{"compound": "diffusion of Ru along the fcc Cu Σ5 (210)[001] symmetric tilt GB", "method": "r²SCAN", "remark": "this method missed its lab check", "energy of the substitutional Ru above the most stable state of Ru there [eV]": 0.00, "energy of the pair of substitutional Ru and a vacancy on Cu sites above the most stable state of Ru there [eV]": 0.41, "energy of the Ru interstitial or interstitialcy above the most stable state of Ru there [eV]": 0.19}